Computed values

[DFT (r2SCAN)] GdIr3B2 (P6/mmm): modulus of rigidity = 143 GPa, Young's modulus = 363 GPa
[r²SCAN+rVV10] Na2SeO4 (Fddd): ΔE_f = -1.53 eV per atom; vs experiment: formation enthalpy = -254 kcal/mol (298 K)
[DFT (r2SCAN)] Rb3In2Sb3 (Cmcm): area-averaged γ of the equilibrium crystal shape (ECS) = 0.19 J m-2, percentage of total facet area from the dominant form in the equilibrium morphology = 51 %, Wulff shape flatness = 2.254, elongation of the equilibrium crystal shape = 1.54, particle sphericity from the Wulff construction = 0.78, formation energy at a particle size of 5 nm = -0.439 eV per atom
[r²SCAN, against HSE06's band edges] Zn2WO4 (C2/c), As_O center: depth of the donor charge transition level from the CBM = 1.02 eV, acceptor CTL w.r.t. VBM = 0.85 eV, energy separation between the deepest defect level and the nearest band edge = 0.85 eV, defect emission peak energy = 0.19 eV, classical barrier for nonradiative carrier capture = 0.01 eV